{"formula": "Zn₃Se₂Te", "sg": "I4̄m2, tetragonal", "xc": "WC+SOC", "calculated min. direct gap [eV]": 0.596}
{"formula": "MgSbTe2Br", "sg": "C2/m", "case": "on the lattice of MgSbTe2I", "xc": "evGW@r2SCAN", "calculated min. direct gap [eV]": 2.202}
{"formula": "cubic ZrPbO₃", "xc": "r2SCAN meta-GGA", "calculated min. direct gap [eV]": 2.882}
{"formula": "C₃H₉ClSi", "sg": "P2₁/m, monoclinic", "xc": "HSE06+D3", "calculated min. direct gap [eV]": 7.240}